Calculations on S replacing O (SO) in cubic potassium tantalate (space group No. 221) (S doping level: 2.38%) with HSE yield a cell length a of 4.015 Å, a mean distance between the dopant and its 2 nearest neighbours of 2.336 Å and a relative change in volume per atom of 2.133 %.
Calculations on the orthorhombic Hf$_2$ZrCoCu$_2$Al$_3$(010) surface (space group No. 38) (16.7-Å-thick slab) with r²SCAN yield a density of states within about 0.2 eV of the Fermi energy of 0.623 states/eV per atom.
With PET-OMAD-S (machine-learned potential), we obtain for the (110) surface of Hf4TiZn5 (space group P4/mmm) (4.6 Å film) a γ$_{surf}$ of 1.91 J/m2.
Calculations on a neutral Mg-on-Si antisite in BaMg4GeSi2 (space group P4/mmm) (32-atom cell) with HSE yield a density of states within about 0.4 eV of the Fermi energy of 0.156 states/eV per atom.
Calculations on orthorhombic Cu$_3$Pd$_3$Au$_6$In$_4$ (space group No. 69) with r²SCAN yield a ρ of 13.36 g/cm3, an average nearest-neighbor distance ⟨d$_{NN}$⟩ of 2.785 Å, a cell length a of 7.755 Å, a b of 8.399 Å, a unit-cell parameter c of 16.41 Å and an average bond length from Pd to its 12 closest atoms of 2.862 Å.
Calculations on Pt replacing In (PtIn) in delafossite copper indium oxide (sublattice concentration 1/7) with rVV10 (remark: doubtful: it includes the strain energy of another functional's geometry) yield a substitution energy E$_{sub}$ of 3.60 eV.
Calculations on a neutral Ti vacancy in TiAl2 (space group I41/amd) (24-atom cell, Ti-rich) with r²SCAN yield a ΔE$_f$ of 2.28 eV.
With revTPSS, we obtain for orthorhombic K$_2$SiP$_2$ (space group No. 72) a mean atomic volume of 27.5 Å^3/atom.
Calculations on rhombohedral MgPb$_3$S$_4$ (space group No. 166) with DFT-LDA yield a calculated bandgap energy of 0.25 eV.
Calculations on the hexagonal VPd$_3$(0001) surface (space group No. 194) (4.4-Å-thick slab) with HSE yield a density of states within about 0.2 eV of the Fermi energy of 0.319 states/eV per atom, a spin polarization ratio near the Fermi energy of 67.15 % and a largest local magnetic moment (spin contribution) of 2.029 μ_B.
With MACE-MPA-0 (machine-learned potential), we obtain for hexagonal Zr$_3$RhNi$_2$Ga$_3$ (space group No. 189) a formation energy per atom of -0.70 eV per atom.
With GGA-PBEsol, we obtain for the cubic RuCuAl$_2$(110) surface (space group No. 225) (6.3-Å-thick slab) a γ$_{surf}$ of 1.64 J/m2.
With EV93, we obtain for the A-gadolinium oxide(11$\bar{2}$0) surface (5.6-Å-thick slab) a largest local magnetic moment (spin contribution) of 6.746 μ_B.
With HISS+SOC, we obtain for the tetragonal Ba$_2$TeH$_2$(101) surface (space group No. 139) (12.4-Å-thick slab) a calculated direct gap E$_g$,dir of 2.329 eV.
With r²SCAN, we obtain for a neutral Se vacancy (VSe) (4-fold site) in tetragonal PbCdZn$_6$Se$_8$ (space group No. 111) (32-atom supercell, referenced to the pure elements) a ΔE$_f$ of 3.10 eV.
Calculations on monoclinic Sr$_3$CoC$_3$PN$_2$ (space group No. 6) with HSE yield a calculated bandgap energy of 1.05 eV.